a mean-field microkinetic model on r²SCAN+rVV10//rev-vdW-DF2 (worse than guessing on published processes) gives thermal ALD of Mo on Mo(110) from Mo(C6H6)(CO)3, then O3 (doses: 10 Pa for 2 s then 100 Pa for 10 s, with 5 s purges) (remark: this model missed its lab check; the model has no sink for the precursor's carbon, so any that stays limits growth; saturation is unsure, as dense layers rebuild the surface; self-limited growth, with solid MoO2 favoured; the precursor alone deposits more if its residues can form a compound) a net growth per cycle (GPC) of Mo at 400 °C of 3.5 atoms/nm².